Calculated properties

[HSE06] Ta5Mo4Pt [P4/mmm], (110) surface, 4.6 Å film: work function = 4.6 eV